C₂H₁₀K₄N₂OPbSe₄ in P1̄ by r2SCAN+rVV10 shifted to the HSE06 gap -> n at 589 nm along the indicatrix axis 46° from the crystallographic c axis 2.19, refractive index at 589 nm in a direction 31° from the b axis 2.26, 589 nm refractive index along an indicatrix axis inclined at 44° to a 2.56
La₃RuAl₃Sn₂ in P6̄2m by r2SCAN -> bulk modulus K 68 GPa
Ag₃Sb₄F₂₄ in I4̄3d by r2SCAN -> local magnetic moment on Ag 0.26 μ_B
SrAgP in P63/mmc by r2SCAN + SOC -> valence-band spin splitting Δv 0.00 meV, valence-band spin-splitting constant 0.00 eV Å, energy separation of the spin-split conduction bands 0.00 meV, CB spin-splitting coefficient α 0.00 eV Å
V2CoB2 in P4/mbm by r2SCAN -> cell volume per atom 9 Å3/atom
Th₆AsP₂S₃ in C2/m by r2SCAN -> EF-referenced center of mass of the occupied As 4p partial DOS -3.26 eV, per-atom electron population of the occupied P(3p) states 3.6, EF-referenced center of mass of the occupied P 3p partial DOS -3.37 eV, per-atom electron population of the occupied S(3p) states 4.3, EF-referenced center of mass of the occupied S 3p partial DOS -5.25 eV
Pt₇CuBi₂Sb₂ in I4/mmm by r2SCAN -> bulk resistivity times mean free path along the axis where the product is largest 26.7 ×10⁻¹⁶ Ω m²
Ca₃SiN₃F in C2/c by r2SCAN shifted to the HSE06 gap -> 589 nm refractive index along an indicatrix axis inclined at 13° to a 2.07, n at 589 nm along the indicatrix axis 12° from the crystallographic c axis 2.10, index of refraction for b-polarized light (589 nm) 2.15
MgGa₅O₈ in F4̄3m by r2SCAN -> luminous transmittance T_lum for a 10 nm thin film 91 %, ⟨ε2^inter⟩ (800–2500 nm) 0.89
GaAlCr2O6 in R3 by r2SCAN+U -> effective density of states at the valence band edge at 300 K 5e+20 cm^-3, separation of the two highest valence bands in the VBM spin channel 0.05 eV, magnitude of the VBM offset between spin channels 1.37 eV
Cs3RbCu2P2 in Pm by r2SCAN+rVV10 -> CBM effective mass 0.40 m₀
ordered LaPt₃Sn₀.₅Si₀.₅ in Pmmn by r2SCAN -> per-atom electron population of the occupied Sn(5s) states 1.4, EF-referenced center of mass of the occupied Sn 5s partial DOS -8.26 eV, per-atom electron population of the occupied Sn(5p) states 2.8, EF-referenced center of mass of the occupied Sn 5p partial DOS -3.56 eV, per-atom electron population of the occupied Si(3p) states 2.8, EF-referenced center of mass of the occupied Si 3p partial DOS -4.43 eV
CsRbSiS₃ in C2/m by r2SCAN+rVV10 -> convex hull distance ΔE_hull 0.0 meV/atom, cohesion energy 3.95 eV atom⁻¹, crystallographic density Dx 3.09 g/cm³
Mg₃PdPt₂ in Cmmm by r2SCAN -> spectral extent of optical hyperbolicity 0.00 eV, ⟨ε2^inter⟩ (800–2500 nm) 29
Cr₅Ir in P4/mmm by r2SCAN -> bulk modulus K 125 GPa
CaAg(SeO₄)₂ in C2/m by r2SCAN shifted to the HSE06 gap -> n at 589 nm along the indicatrix axis 14° from the crystallographic c axis 1.93, refractive index at 589 nm in a direction 43° from the b axis 2.20, 589 nm refractive index along an indicatrix axis inclined at 46° to a 2.28
HgCoPuO₆ in P3̄1c by r2SCAN+U shifted to the HSE06 gap -> computed onset energy in excess of the band gap Eg 0.21 eV, E_onset (direct absorption, α = 10/μm) 2.59 eV, absorption coefficient at 589 nm from direct transitions 0.28 per μm, limiting efficiency of a 0.5-micrometre-thick solar cell based on the direct absorption spectrum 17.2 %
Mg2Al in C2/m by r2SCAN -> plasma energy ħω_p 7.84 eV, vF,rms 11.1 ×10⁵ m/s, electrical resistivity times electron MFP 9.44 ×10⁻¹⁶ Ω m², lowest plasma frequency ωp 7.49 eV, maximum Drude plasma frequency 8.15 eV, ρλ along the most favorable axis 8.81 ×10⁻¹⁶ Ω m²
CaCuSi₂ in Cmcm by r2SCAN -> density of states at the Fermi level 0.26 per eV per atom
BaNiCuSi in P-6m2 by r2SCAN -> density of states at the Fermi level 0.54 per eV per atom
Y₆CSe₅ in C2/m by r2SCAN -> formation enthalpy -1.8 eV atom⁻¹
Mn₃CoSi₄ in R3 by r2SCAN -> local magnetic moment on Mn 2.10 μ_B, local magnetic moment on Co 0.48 μ_B
Ca₂Cu₃ZnAl₄ in P4̄m2 by r2SCAN -> bulk resistivity times mean free path along the axis where the product is largest 16.7 ×10⁻¹⁶ Ω m²
CdZnSe2 in P-4m2 by r2SCAN+rVV10 -> Vzz(Se) -3.81 ×10²¹ V/m², asymmetry parameter η of the Se EFG tensor 0.45
Sc₄Ni₂AlGe₄ in C2/m by r2SCAN -> Sc 3d projected DOS at the Fermi level (states/eV per Sc atom) 0.41, Ni 3d projected DOS at the Fermi level (states/eV per Ni atom) 0.46, Al 3p projected DOS at the Fermi level (states/eV per Al atom) 0.11, Ge 4s projected DOS at the Fermi level (states/eV per Ge atom) 0.007, Ge 4p projected DOS at the Fermi level (states/eV per Ge atom) 0.18
Sc₂MgZn₁₆ in R3m by r2SCAN -> shear modulus μ 56.0 GPa, Young's modulus of elasticity 140 GPa, Poisson coefficient 0.25, crystallographic density Dx 6.68 g/cm³, bulk modulus B 93.6 GPa, elastic anisotropy index Aᵁ 0.06
Ca₂CrO₄ in Pna2₁ by r2SCAN+U -> hole mass parallel to the c-axis 5.1 m₀
HfNbB₂ in Amm2 by r2SCAN -> cell volume per atom 12 Å3/atom
TiPt₃Al₂ in Pmmm by r2SCAN -> formation enthalpy -1.0 eV atom⁻¹
Cs₂LaYSe₄ in P2/m by r2SCAN+rVV10 -> computed minimum direct energy gap 2.27 eV
ordered K₀.₄Li₀.₆F in Amm2 by r2SCAN -> per-atom electron population of the occupied K(3p) states 6.0, occupied K 3p band center relative to the valence band maximum -9.58 eV, per-atom electron population of the occupied F(2p) states 5.8, occupied F 2p band center relative to the valence band maximum -0.83 eV
CdMnH₂Cl₈ in C2/m by r2SCAN+U+rVV10 -> per-atom electron population of the occupied Cd(4d) states 10, occupied Cd 4d band center relative to the valence band maximum -7.01 eV, per-atom electron population of the occupied Mn(3d) states 5.0, occupied Mn 3d band center relative to the valence band maximum -4.02 eV, per-atom electron population of the occupied H(1s) states 0.5, occupied H 1s band center relative to the valence band maximum -5.35 eV